DFT results

We ran PBE+D3(BJ) on Sb on the W site (Sb_W) in MoWS3Te [P3m1, trigonal] (under -1.5% of biaxial strain in the (0001) plane (on the ordered crystal's own axes), 1 in 4) and found that its lattice constant a is 3.186 Å, its lattice constant c is 12.78 Å, its mean distance from the doped site to its 6 nearest neighbours is 2.780 Å and its change in volume per atom is 1.990 %.
We ran HSE06@PBE on the (110) surface of ZrSiO4 [I41/amd] (7.0 Å film) and found that its electron affinity is 2.83 eV.